DFT results

r2SCAN predicts that MgZrCuAg (space group F$\bar{4}$3m) has a Fermi-level DOS projected onto Zr 4d orbitals (per eV per Zr atom) of 0.97, a Fermi-level DOS projected onto Cu 3d orbitals (per eV per Cu atom) of 0.10 and a Fermi-level DOS projected onto Ag 4d orbitals (per eV per Ag atom) of 0.055.
r2SCAN predicts that CsCl-type DyZn has a Fermi-level DOS projected onto Dy 5d orbitals (per eV per Dy atom) of 1.63 and a Fermi-level DOS projected onto Zn 3d orbitals (per eV per Zn atom) of 0.029.
r2SCAN gives Mg4In2Ga (space group Cmcm) a Fermi-level DOS projected onto In 5s orbitals (per eV per In atom) of 0.10, a Fermi-level DOS projected onto In 5p orbitals (per eV per In atom) of 0.45, a Fermi-level DOS projected onto Ga 4s orbitals (per eV per Ga atom) of 0.041 and a Fermi-level DOS projected onto Ga 4p orbitals (per eV per Ga atom) of 0.87.
r2SCAN gives LaAu$_4$Al$_8$Si (space group I4/mmm) a Fermi-level DOS projected onto La 5d orbitals (per eV per La atom) of 0.49, a Fermi-level DOS projected onto La 4f orbitals (per eV per La atom) of 0.10, a Fermi-level DOS projected onto Au 5d orbitals (per eV per Au atom) of 0.043, a Fermi-level DOS projected onto Al 3p orbitals (per eV per Al atom) of 0.23 and a Fermi-level DOS projected onto Si 3p orbitals (per eV per Si atom) of 0.20.
r2SCAN predicts that La$_2$Ni$_3$Sb$_4$ (space group P$\bar{4}$m2) has a Fermi-level DOS projected onto La 5d orbitals (per eV per La atom) of 0.46, a Fermi-level DOS projected onto La 4f orbitals (per eV per La atom) of 0.10, a Fermi-level DOS projected onto Ni 3d orbitals (per eV per Ni atom) of 0.48, a Fermi-level DOS projected onto Sb 5s orbitals (per eV per Sb atom) of 0.023 and a Fermi-level DOS projected onto Sb 5p orbitals (per eV per Sb atom) of 0.26.
r2SCAN gives Rh$_2$AuSi (space group P4/mmm) a Fermi-level DOS projected onto Rh 4d orbitals (per eV per Rh atom) of 0.70, a Fermi-level DOS projected onto Au 5d orbitals (per eV per Au atom) of 0.18 and a Fermi-level DOS projected onto Si 3p orbitals (per eV per Si atom) of 0.15.
r2SCAN gives Sc$_4$AgZn$_3$ (space group R$\bar{3}$m) a Fermi-level DOS projected onto Sc 3d orbitals (per eV per Sc atom) of 1.06, a Fermi-level DOS projected onto Ag 4d orbitals (per eV per Ag atom) of 0.076 and a Fermi-level DOS projected onto Zn 3d orbitals (per eV per Zn atom) of 0.017.
r2SCAN+rVV10 gives Ta2CTe2 (space group P-3m1) a Fermi-level DOS projected onto Ta 5d orbitals (per eV per Ta atom) of 0.28, a Fermi-level DOS projected onto C 2p orbitals (per eV per C atom) of 0.023, a Fermi-level DOS projected onto Te 5s orbitals (per eV per Te atom) of 0.004 and a Fermi-level DOS projected onto Te 5p orbitals (per eV per Te atom) of 0.12.
r2SCAN gives MgPtAu (space group Cm) a Fermi-level DOS projected onto Pt 5d orbitals (per eV per Pt atom) of 0.17 and a Fermi-level DOS projected onto Au 5d orbitals (per eV per Au atom) of 0.061.
r2SCAN predicts that Ti$_3$Rh$_2$Sn$_3$ (space group P$\bar{6}$2m) has a Fermi-level DOS projected onto Ti 3d orbitals (per eV per Ti atom) of 1.11, a Fermi-level DOS projected onto Rh 4d orbitals (per eV per Rh atom) of 0.43, a Fermi-level DOS projected onto Sn 5s orbitals (per eV per Sn atom) of 0.045 and a Fermi-level DOS projected onto Sn 5p orbitals (per eV per Sn atom) of 0.25.
r2SCAN predicts that Mg$_2$MnRuAs$_2$ (space group Ibam) has a Fermi-level DOS projected onto Mn 3d orbitals (per eV per Mn atom) of 0.20, a Fermi-level DOS projected onto Ru 4d orbitals (per eV per Ru atom) of 0.87, a Fermi-level DOS projected onto As 4s orbitals (per eV per As atom) of 0.015 and a Fermi-level DOS projected onto As 4p orbitals (per eV per As atom) of 0.22.
r2SCAN gives ZrMn$_2$Al$_{10}$ (space group Cmcm) a Fermi-level DOS projected onto Zr 4d orbitals (per eV per Zr atom) of 1.09, a Fermi-level DOS projected onto Mn 3d orbitals (per eV per Mn atom) of 1.10 and a Fermi-level DOS projected onto Al 3p orbitals (per eV per Al atom) of 0.21.